{"compound": "SrPdPtAl5", "space_group": "Imm2", "method": "r2SCAN meta-GGA", "wavelength of the reflectance dip [nm]": 560, "minimum reflectance of the dip [%]": 51}
{"compound": "MgNiIr2B", "space_group": "P4/mmm", "method": "r2SCAN meta-GGA", "wavelength of the reflectance dip [nm]": 560, "minimum reflectance of the dip [%]": 49}
{"compound": "Sc4RhPd2In", "space_group": "R-3m", "method": "r2SCAN meta-GGA", "wavelength of the reflectance dip [nm]": 440, "minimum reflectance of the dip [%]": 33}
{"compound": "La2Cu3Ag", "space_group": "Fmmm", "method": "r2SCAN meta-GGA", "wavelength of the reflectance dip [nm]": 500, "minimum reflectance of the dip [%]": 42}
{"compound": "ScHf2Ti3N6", "space_group": "C2/m", "method": "r2SCAN meta-GGA", "wavelength of the reflectance dip [nm]": 390, "minimum reflectance of the dip [%]": 14}
{"compound": "Nb2VZn", "space_group": "P4/mmm", "method": "r2SCAN meta-GGA", "wavelength of the reflectance dip [nm]": 460, "minimum reflectance of the dip [%]": 55}
{"compound": "CrMnCo2", "space_group": "P4/mmm", "method": "r2SCAN meta-GGA", "wavelength of the reflectance dip [nm]": 630, "minimum reflectance of the dip [%]": 49}
{"compound": "Rh2CuSn4", "space_group": "R-3m", "method": "r2SCAN meta-GGA", "wavelength of the reflectance dip [nm]": 530, "minimum reflectance of the dip [%]": 51}
{"compound": "Cu2AgIn", "space_group": "Fm-3m", "method": "r2SCAN meta-GGA", "wavelength of the reflectance dip [nm]": 540, "minimum reflectance of the dip [%]": 20}
{"compound": "HfNbSnC", "space_group": "P63mc", "method": "r2SCAN meta-GGA", "wavelength of the reflectance dip [nm]": 400, "minimum reflectance of the dip [%]": 44}
{"compound": "Sc4AuAsTe2", "space_group": "P2/m", "method": "r2SCAN meta-GGA", "wavelength of the reflectance dip [nm]": 750, "minimum reflectance of the dip [%]": 31}
{"compound": "Ta2Co3P", "space_group": "P6_3/mmc", "method": "r2SCAN meta-GGA", "wavelength of the reflectance dip [nm]": 510, "minimum reflectance of the dip [%]": 49}